First-principles data

| formula | space group | system | theory | remark | result |
|---|---|---|---|---|---|
| wurtzite GaN with 8.33% Ca and 4.17% Ta on the cation sublattice | - | no applied stress, one SQS realization with cell contents Ga₄₂Ca₄Ta₂N₄₈ | r2SCAN+rVV10 | not checked against measurements | longitudinal bulk acoustic wave velocity along the c axis, open circuit 7.33 km/s |
| Ge(100)-(2×1), with one H on each dimer atom | - | C atom (in C6H18HfN3; bonded to 3 H and N; one of 6 alike) of the adsorbed product of the step Ge-H* + Hf(NMe2)4 → Ge-Hf(NMe2)3* + HNMe2, coverage 0.78 per nm² | PBEsol ΔSCF on r2SCAN+rVV10 geometries | not checked against measurements; the product may have lower forms | C 1s XPS chemical shift vs. C bonded to 3 H and one N in gaseous tetrakis(dimethylamido)hafnium -0.12 eV |
| amorphous CaMgSi2O6 | - | reaction Ca-O + H2O → Ca-OH + H-O of one molecule with one Ca-O bond, at one 2.36 Å bond picked as typical, with the attacked Ca bonded to 6 O, and the leaving O to 1 Si, 1 Mg and 1 Ca at angles of 104° and 129° to the bond | transition-state theory on r2SCAN+rVV10 | not checked against measurements; a learned potential made the glass; other bonds change too; the attacked bond doesn't fully break; no tunnelling or back reaction | decadic logarithm of the kinetic prefactor in s⁻¹ with the zero-point vibrational term at 25 °C 12.9; decadic logarithm of the kinetic prefactor in s⁻¹ with the zero-point vibrational term at 400 °C 12.8; decadic logarithm of the kinetic prefactor in s⁻¹ with the zero-point vibrational term at 900 °C 12.8 |
| bare Rh(111) | - | O atom (bonded to C and Si, and to Rh of the surface) of intact adsorbed SiMe3(OMe), coverage 1.01 per nm² | r2SCAN+rVV10 | - | internuclear distance of the oxygen-carbon bond 1.43 Å; internuclear distance of the oxygen-silicon bond 1.70 Å; O–Rh(surf) bond length 2.31 Å; z − z(top heavy atom of the adsorbate-free surface) 2.4 Å |
| amorphous mixed oxide of indium, gallium and zinc in the atomic proportions 10:1:1 | - | Ga atom (bonded to 4 O; 2.35 Å from the defect) at interstitial H (charge -1; as a hydroxyl; nearest metals Ga at 2.4 Å, In at 2.4 Å, Zn at 2.6 Å, In at 2.8 Å and In at 3.1 Å) | r2SCAN meta-GGA | not checked against measurements; a learned potential made the glass; metals trap two of the electrons, and in HSE06 such forms are almost never as stable as charge +1; includes a lasting rearrangement of the glass; without the cell's charged background, about 0.2 eV higher per unit of positive charge; with the core hole its sign may differ | initial-state Ga 1s core-level binding energy shift relative to the Ga average in the defect-free film 0.06 eV; initial-state ΔBE(Ga 1s) vs. the same atom without the defect 0.17 eV |
| HfCl4 adsorbed on α-cristobalite SiO2(101) with 4.9 Si-CH3 per nm² | - | coverage 0.61 per nm², intact | rev-vdW-DF2//r2SCAN+rVV10 | not checked against measurements | adsorption energy E_ads (negative = exothermic) -0.28 eV |
| the aqueous cleavage of the Si-O bond of Si(OH)2F-OSi(OH)3 (a cluster model of SiO2) by acid hydrolysis with H3O⁺ | - | 3 further explicit waters, etchant at 1 mol/L, an alternative to the lowest path found, associative path | DLPNO-CCSD(T)/CBS//B3LYP-D4 plus ωB97M-V/SMD solvation | this method missed its lab check; probably too high, as the hydronium must stay beside the bond | free energy of activation ΔG_act (25 °C, max. rise from reactants or any prior minimum) 91.0 kJ mol⁻¹ |
| hydrogen interstitial defect in amorphous In-Ga-Zn oxide of metal composition In:Ga:Zn = 2:3:1 | - | 174-atom supercell, sample 3 | HSE06 + transition-state theory with r2SCAN prefactors | a learned potential made the glass; the activation energy is too high, to judge by measurements | log₁₀ Dq (cm² s⁻¹), q = +1, at 100 °C -16.9; log₁₀ Dq (cm² s⁻¹), q = +1, at 200 °C -13.7; log₁₀ Dq (cm² s⁻¹), q = +1, at 300 °C -11.6; log₁₀ Dq (cm² s⁻¹), q = +1, at 400 °C -10.1 |
| intermediate species in the vapor-phase reaction between PtCl₂(CO)₂ and SiH₂Cl₂ that yields Pt(SiHCl₂)Cl(CO)₂ and HCl | - | multiplicity 1, with Pt–Cl (breaking) and Pt–Si (forming) as its only reacting bonds | ωB97X-D3(BJ) | - | d(Pt–Cl) for the bond broken by the reaction 2.31 Å; MBO(Pt–Cl) for the bond broken during the reaction 0.74; d(H–Si) for the bond broken by the reaction 2.62 Å; MBO(H–Si) for the bond broken during the reaction 0.06; Pt–Si distance (bond formed in the reaction) 2.33 Å; Mayer bond order of the Pt–Si bond formed in the reaction 0.78 |
| second intermediate in the aqueous cleavage of the Si-O bond of SiF3-OSi(OH)F2 (a cluster model of SiO2) by HF with H3O⁺ | - | 3 further explicit waters, etchant at 1 mol/L, its parts already together, associative path; at this point: adduct | B3LYP-D4/C-PCM | - | interatomic distance r(Si-O) for the bond to the departing group 1.708 Å |
| MoF5 | C2/m | - | rev-vdW-DF2 | not checked against measurements; has imaginary modes; open d shells are described poorly without a U | harmonic formation enthalpy at 298 K relative to solid Mo and gaseous F₂ at 1 bar -2.515 eV/atom |
| low-density amorphous InGaZnO₄ (4.75 g/cm³) | - | O atom (bonded to 1 In and 2 Ga at 1.85 to 2.13 Å), defect-free quenched configuration #3 | r2SCAN meta-GGA | such values missed their lab check; a learned potential made the glass | NQCC C_Q for ¹⁷O 5.12 MHz; electric-field-gradient (EFG) asymmetry η 0.47 |
| gas-phase electron-impact dissociative ionization e + H₂CN → CH₂⁺ + N + 2e | - | parent molecule: methaniminyl radical | r2SCAN-D4//ωB97X-D3(BJ) | not checked against measurements | thermodynamic threshold (T = 0 K) 16.84 eV |
| MoSi2 | - | (210) surface, C11b structure, unreconstructed, vicinal to (110) | LDA on rescaled PBEsol geometries | not checked against measurements | work function 4.82 eV |
| P + Sc system (two neutral atoms in free space) | - | lowest-energy electronic solution found, interaction potential in units of the bare nucleus–nucleus Coulomb energy | scalar-relativistic r2SCAN | not checked against measurements | ratio of the interatomic potential to the unscreened nuclear Coulomb repulsion at 0.45 Å 0.0955; ratio of the interatomic potential to the unscreened nuclear Coulomb repulsion at 0.5 Å 0.0793; ratio of the interatomic potential to the unscreened nuclear Coulomb repulsion at 0.6 Å 0.0575; ratio of the interatomic potential to the unscreened nuclear Coulomb repulsion at 0.7 Å 0.0439; ratio of the interatomic potential to the unscreened nuclear Coulomb repulsion at 0.8 Å 0.0331; ratio of the interatomic potential to the unscreened nuclear Coulomb repulsion at 0.9 Å 0.0237 |
| Cr_Se in free-standing monolayer 2H-WSe₂ | - | - | HSE06 hybrid DFT | may be a broken-symmetry spin state; such sites, shapes and spins missed their lab check | M_tot (spin only, q = 0) 4 Bohr magnetons; M_tot (spin only, q = -1) 3 Bohr magnetons |
| Mo(CH₃)Cl₂* dissociation into MoCl₂* and CH₃* on Mo(110) | - | - | harmonic transition-state theory on RPBE//rev-vdW-DF2 | - | lg(k_fwd/s⁻¹) at 200 °C 12.3; lg(k_fwd/s⁻¹) at 300 °C 12.4; lg(k_fwd/s⁻¹) at 400 °C 12.4; log10 of the backward rate constant in site⁻¹ s⁻¹ at 300 °C and unit coverages 3.5 |
| diamond cubic Si | Fd-3m | As on Si's site, charge +1, no free-carrier scattering, 1e20 defects/cm³ | HSE06 (partly with r2SCAN force constants) + T-matrix and Boltzmann transport | the same calculation in r2SCAN missed its lab check on dopants that give free carriers | average inverse relaxation time for phonon-defect scattering at 1 THz (force-constant change ΔK only) 0.00076 ns⁻¹; average inverse relaxation time for phonon-defect scattering at 1.5 THz (force-constant change ΔK only) 0.0059 ns⁻¹; average inverse relaxation time for phonon-defect scattering at 2 THz (force-constant change ΔK only) 0.027 ns⁻¹; average inverse relaxation time for phonon-defect scattering at 3 THz (force-constant change ΔK only) 0.29 ns⁻¹; average inverse relaxation time for phonon-defect scattering at 4 THz (force-constant change ΔK only) 3.8 ns⁻¹; average inverse relaxation time for phonon-defect scattering at 6 THz (force-constant change ΔK only) 2.5 ns⁻¹ |
| Pca2_1 HfO₂:Sn with 3.12% Sn on the cation sublattice and 3.12% uncompensated O vacancies on the O sublattice | - | zero stress, single Hf₃₁SnO₆₂ SQS, single domain, axis 1 ∥ long axis, axis 3 ∥ P (fluorite reference) | r2SCAN+rVV10 | not checked against measurements | e33 piezoelectric coefficient -1.30 C/m²; e31 piezoelectric coefficient -1.65 C/m²; e32 piezoelectric coefficient -1.58 C/m²; e15 piezoelectric coefficient -0.26 C/m²; e24 piezoelectric coefficient 0.57 C/m² |
| β-ZrF₄(100) decorated with a single ZrF₄ unit | - | reaction Zr(CH3)* + F* + CH4(g) → Zr(CH3)2* + HF(g) at the added Zr atom (originally bonded to 6 F), 1.54 nm^2 surface supercell | ωB97M-V//r2SCAN+rVV10 | not checked against measurements | reaction energy of the ligand's uptake 2.35 eV |
| hexagonal Si₃N₄ | P6₃/m | cleavage along the (101̄1) plane, β-Si3N4-type structure, cut between atomic planes 0.26 Å apart, with N outermost on both sides | r2SCAN meta-GGA | on a k-mesh that may miss the band edges | calculated bandgap at a rigid opening displacement of 1.4 Å 0.72 eV; calculated bandgap at a rigid opening displacement of 1.9 Å 0.20 eV; calculated bandgap at a rigid opening displacement of 2.6 Å 0.24 eV; calculated bandgap at a rigid opening displacement of 3.6 Å 0.27 eV |
| amorphous Ta₂O₅ surface bearing 4.7 OH groups per nm² | - | reaction pyridine → C5H5N(H)* (in which the surface's O-H bond parts, with what it took from the surface in brackets), 1.27 nm² periodic slab, gas held at 10 Pa | transition-state theory on ωB97M-V//r2SCAN+rVV10 | r2SCAN+rVV10 missed its lab check on sticking probabilities; from a constrained structure, not a true saddle; one patch of a glass that a learned potential made; the product isn't quite the equation's; the slab has a lower form; with estimated vibrations | log kb (base 10, backward reaction, s⁻¹) at 250 °C 12.4 |
| H loss from adsorbed cyclopentadienyl to give cyclo[CCHCHCHCH]* and H* on Ru(0001) | - | - | harmonic transition-state theory on rev-vdW-DF2 | this method missed its lab check on barriers | lg(k_fwd/s⁻¹) at 200 °C 5.0; lg(k_fwd/s⁻¹) at 300 °C 6.4; lg(k_fwd/s⁻¹) at 400 °C 7.4; log10 of the backward rate constant in site⁻¹ s⁻¹ at 300 °C and unit coverages 8.5 |
| orthorhombic ZrHfO₄ | Cmmm | La_Zr, under the most favourable growth conditions for the dopant, Δμ_La = -8.08 eV and Δμ_Zr = -9.04 eV relative to the elemental phases | r2SCAN with HSE06 band edges | the host itself is unstable; the chemical potentials are unsure; not checked against measurements | formation energy at the VBM for charge state +1 3.17 eV; formation energy at the VBM for charge state -1 3.70 eV; energy of defect formation with the Fermi level at the gap centre 1.06 eV |